Calculated properties

A (1 1 0)-oriented surface of RhPdNiAl [F-43m, cubic] (6.3 Å film) was studied in DFT-r2SCAN (remark: doubtful: it includes the strain energy of another functional's geometry), where its γ_surf equals 1.79 J m-2.

A (1 0 0)-oriented surface of Cs2SnBrI3 [Immm, orthorhombic] (5.8 Å film) was studied in PET-OMat-S (machine-learned potential), where its γ_surf equals 0.05 J m-2.